{"compound": "P on the Al sublattice at the Σ3 (112)[1-10] symmetric tilt GB of Cu3Au-structured Al3Sc", "system": "1.64 nm² per solute atom", "method": "DFT (r2SCAN)", "remark": "not checked against measurements", "solute binding energy at the most stable site relative to a substitutional site in bulk Al3Sc, negative if bound [eV]": -1.22}